Calculated properties

tetragonal CrPt$_2$Al in P4/mmm, tetragonal
functional: MACE-MPA-0 (machine-learned potential)
elastic modulus C$_{44}$: 97.21 GPa
Hill-averaged Poisson ratio: 0.330

tetragonal Mo$_5$Pt$_4$ in I4/mmm, tetragonal
functional: PET-OMAD-S (machine-learned potential)
elastic modulus C$_{44}$: 163.1 GPa
Hill-averaged Poisson ratio: 0.326
polycrystalline longitudinal sound velocity: 5.292 km s⁻¹
transverse elastic wave velocity in the polycrystal: 2.687 km s⁻¹
elastic Debye temperature θ$_D$: 363.5 K

CaZnSbH in R3m
functional: MACE-MPA-0 (machine-learned potential)
elastic modulus C$_{44}$: 29.47 GPa
Hill-averaged Poisson ratio: 0.218

hexagonal CoMoAs$_2$ in P6$_3$/mmc, hexagonal
functional: MACE-MPA-0 (machine-learned potential)
elastic modulus C$_{44}$: 126.3 GPa
Hill-averaged Poisson ratio: 0.289
polycrystalline longitudinal sound velocity: 5.967 km s⁻¹
transverse elastic wave velocity in the polycrystal: 3.252 km s⁻¹
elastic Debye temperature θ$_D$: 437.0 K